| compound | symmetry | system | method | remark | formation energy with the Fermi level at midgap [eV] | q minimizing the formation energy E_f(q) at EF = Eg/2 above the VBM [e] |
|---|---|---|---|---|---|---|
| ordered Ga0.25Al0.75P | P-43m | As-on-Ga substitution (AsGa), ordered alloy, chemical potentials referenced to the elemental phases | r²SCAN with HSE06 band edges | not checked against measurements | 2.53 | 1 |